{"compound": "Hf3Zr3MnSn2 intermetallic", "space_group": "P31m, No. 157", "system": "neutral Sn_i, 27 atoms/cell", "method": "PBEsol", "density of states within about 0.4 eV of the Fermi energy [states/eV per atom]": 0.786}
{"compound": "Au5Ag intermetallic", "space_group": "Cmmm, No. 65", "method": "r2SCAN+D3(BJ)", "volume [A^3/atom]": 17.2}